Computed values

r2SCAN+rVV10 with HSE06 band edges predicts that I4/mmm Nd2O2Te(101) on Cmcm CaSO4(001), fit 2 (remark: 4f levels left out) has a valence offset (film less substrate) of 3.80 eV and a conduction offset (film less substrate) of -2.24 eV.
r2SCAN+rVV10 gives a CoSi2(111) [Fm-3m]/AlGaAs2(112) [P-4m2] [zincblende (110)] junction (remark: this method failed a lab check: work of separation) a work of separation of 1.55 J/m².
r2SCAN+rVV10 predicts that an Ag(111) [Fm-3m]/ZrO2(210) [Pca2_1] junction (remark: this method failed a lab check: work of separation) has a work of separation of 0.838 J/m².
r2SCAN+rVV10 with HSE06 band edges gives Fd-3m La2Hf2O7(110) on F-43m NbFeSb(110) a valence offset (film less substrate) of -2.98 eV and a conduction offset (film less substrate) of 1.67 eV.
r2SCAN+rVV10 gives Pnma Ca2Sn(100) on C2/c Lu2SiO5(11-1) a work of separation of 1.36 J/m², a shortest distance across of 2.23 Å and an interface dipole of 0.488 eV.
r2SCAN+rVV10 gives a Nb3B4(011) [Immm]/FeSe2(010) [Pnnm] junction a shortest distance across of 2.49 Å and an interface dipole of -0.791 eV.
r2SCAN+rVV10 predicts that Fm-3m NiSi2(110) on Fm-3m LiI(110) has a shortest distance across of 2.81 Å and an interface dipole of 0.461 eV.
DFT (r2SCAN) gives a film of Hf3Sb on Al2O3 (remark: a learned potential made the glass) a work function of the parted electrode of 3.68 eV and a unrelaxed work of separation of 1.88 J/m².
r2SCAN+rVV10 gives a NiSb2(110) [Pnnm]/Mo2N(100) [I4_1/amd] junction a work of separation of 2.31 J/m², a shortest distance across of 1.97 Å and a contact potential of 0.665 eV.
r2SCAN+rVV10 with HSE06 band edges predicts that Ag(111) [Fm-3m] on a BaNiO3(10-10) [P6_3/mmc] substrate (remark: this method failed a lab check: a barrier's change between two metals on one substrate) has an electron barrier of 0.494 eV and a hole barrier of 2.70 eV.
r2SCAN+rVV10 predicts that R-3 CrGeTe3(0001) on P-3m1 ZrSe2(0001) has a work of separation of 0.331 J/m², a shortest distance across of 3.89 Å and an interface dipole of -0.624 eV.
r2SCAN+rVV10 gives an Al4C3(0001) [R-3m]/GeS(100) [Pnma] junction a work of separation of 0.475 J/m², a shortest distance across of 2.83 Å and an interface dipole of -0.0875 eV.
r2SCAN+rVV10 with HSE06 band edges gives a vertical SrFI/MoSSe heterostructure of monolayers an electron barrier from the lower sheet into the upper of 1.84 eV.
r2SCAN+rVV10 predicts that a ScPdSb(100) [F-43m]/MgO(100) [Fm-3m] junction has a work of separation of 0.606 J/m², a shortest distance across of 2.34 Å and an interface dipole of 0.919 eV.
r2SCAN+rVV10 with HSE06 band edges gives a vertical PtTeS/GeSe heterostructure of monolayers (remark: unreliable, as it has next to no gap) an electron barrier from the lower sheet into the upper of -1.50 eV.
r2SCAN+rVV10 gives a Ca(110) [Fm-3m]/CaNb2O4(010) [Pbcm] junction, coincidence cell 2 a shortest distance across of 2.23 Å and an interface dipole of 1.42 eV.
r2SCAN+rVV10 with HSE06 band edges predicts that the MgSiN2(010) [Pna2_1]/Al2O3(01-12) [R-3c] heterointerface has a valence offset (film less substrate) of 1.47 eV and a conduction offset (film less substrate) of -1.14 eV.
r2SCAN+rVV10 with HSE06 band edges predicts that R-3m Bi2Te2Se(0001) on Fm-3m CaF2(111) has a valence offset (film less substrate) of 4.31 eV and a conduction offset (film less substrate) of -4.89 eV.
r2SCAN+rVV10 gives Fm-3m Rh(111) on Pnma PtSi(100) a work of separation of 4.05 J/m², a shortest distance across of 2.22 Å and a contact potential of 0.0827 eV.
HSE06 + SOC predicts that the Hg0.1875Zn0.25Cd0.5625S/Ge interface on GaAs(110) has a hole barrier from the first layer into the second of -1.67 eV, a theoretical first layer's gap of 1.90 eV and a theoretical second layer's gap of 0.711 eV.
r2SCAN+rVV10 with HSE06 band edges predicts that the AlF3(10-14) [R-3c]/PbZrO3(100) [Pbam] heterointerface has a valence offset (film less substrate) of -6.37 eV and a conduction offset (film less substrate) of 0.841 eV.
r2SCAN+rVV10 with HSE06 band edges predicts that P-3m1 Ta2C(0001) on I-42d CuGaSe2(101) (remark: this method failed a lab check: a barrier's change between two metals on one substrate) has an electron barrier of 0.843 eV and a hole barrier of 0.521 eV.
r2SCAN+rVV10 with HSE06 band edges gives P-6m2 NbN(10-10) on F-43m GaP(110) (remark: this method failed a lab check: a barrier's change between two metals on one substrate) an electron barrier of 0.541 eV and a hole barrier of 1.67 eV.
DFT (r2SCAN) gives orthorhombic SrMgAg2 (Pnma, #62) a mass that the first step takes up as Mg of 22.3 %.
r2SCAN+rVV10 with HSE06 band edges predicts that the CsAuCl3(001) [I4/mmm]/ZrO2(001) [P4_2/nmc] heterointerface has a valence offset (film less substrate) of 2.56 eV and a conduction offset (film less substrate) of -2.30 eV.
r2SCAN+rVV10 with HSE06 band edges predicts that TmAu(110) [Pm-3m] on a PbTiO3(210) [P4mm] substrate, coincidence cell 3 (remark: this method failed a lab check: a barrier's change between two metals on one substrate; 4f levels left out) has an electron barrier of 0.340 eV and a hole barrier of 2.52 eV.
HSE06 + SOC gives the InxAl1−xAs (x = 0.4375)/InxGa1−xAs (x = 0.5) interface on InP(001) an electron barrier from the first layer into the second of -0.584 eV, a hole barrier from the first layer into the second of -0.292 eV, a theoretical first layer's gap of 1.53 eV and a theoretical second layer's gap of 0.652 eV.
r2SCAN+rVV10 gives a Tb2O2Te(101) [I4/mmm]/Si(111) [Fd-3m] junction a shortest distance across of 1.72 Å.
r2SCAN+rVV10 predicts that a Cu3VSe4(110) [P-43m]/CaPtF6(01-12) [R-3] junction has a work of separation of 0.446 J/m², a shortest distance across of 1.96 Å and an interface dipole of -0.488 eV.
DFT (r2SCAN) predicts that hexagonal ErScIn (P6_3/mmc, #194) has a density of 7.23 g/cm³, an energy above competing phases of 1 meV/atom and a states at Fermi level of 0.93 per eV per atom.
r2SCAN+rVV10 with HSE06 band edges gives the FeF2(110) [P4_2/mnm]/Cu2CdSiS4(110) [Pmn2_1] heterointerface a valence offset (film less substrate) of -0.371 eV and a conduction offset (film less substrate) of 0.981 eV.
r2SCAN+rVV10 with HSE06 band edges gives the CsCuO(110) [Cmcm]/4H SiC(10-10) heterointerface a valence offset (film less substrate) of 1.33 eV and a conduction offset (film less substrate) of 0.374 eV.